* ThLa2C2 (P-3m1, #164): r2SCAN+rVV10 magnetic moment per atom 0.00 μB/atom
* V3CP (Cmcm, #63): DFT (r2SCAN) formation enthalpy -0.79 eV atom⁻¹